DFT results

Crystal	System	Functional	Remark	Total in-plane IR intensity per cell (both components added) [km/mol]
amorphous SiO2 surface carrying 4.1 × 10¹⁴ OH/cm²	band of the bend of OH bonded to Si (mixed with the motion of the slab's own bonds; Si-O stretch of OH bonded to Si; the 3rd highest in wavenumber of 4 such; one mode per cell) at the reacting site before the step O-H* + Hf(NEtMe)4 → O-Hf(NEtMe)3* + HNEtMe, A_cell = 1.5 nm²	PBEsol	not checked against measurements; one small patch, and a learned potential made the glass; less sure, as it couples to atoms that were held; rough, from few k-points	190